When a perovskite cell of 8 SrTiO3 units with 7 of its strontium atoms replaced by calcium (one special quasirandom structure, stress-free) is calculated with GGA-PBEsol (remark: not checked against measurements), the energy relative to 0.125 perovskite SrTiO3 + 0.875 perovskite CaTiO3 is 30.0 meV per formula unit.